Calculated properties

Task: estimate the r²SCAN result for Hg at the fcc Al Σ7 (321)[-111] symmetric tilt GB (energetically preferred site, 1.19 nm² of boundary area per solute atom).
Answer: shortest Hg-Al distance from the solute 2.64 Å, Bader charge of solute Hg -1.97 e and Hg solute Voronoi volume 17.6 Å³